DFT results

We ran r2SCAN+rVV10 on a (010) slab of NiSi3 (nickel silicide) (P2_1/m) (spin-paired calculation) and found that its workfunction is 4.70 eV.
When Sr8Fe7WO24 (Pm-3m) is calculated with r2SCAN+U, the maximum on-site magnetic moment is 3.81 μ_B, the magnetization is 0.74 T, the absolute value of the spin polarization at EF is 100 % and the magnetic energy difference ΔE = E_other − EFM (lowest-energy other order) is 6 meV per magnetic atom.
We ran r2SCAN+rVV10 on BaTh3RuS3 (barium thorium ruthenium sulfide) (P4/mmm) and found that its bulk modulus K is 84 GPa.
We ran r2SCAN on LiNd3SiS7(10-10) surface (P6_3) and found that its surface formation energy is 0.70 J m-2.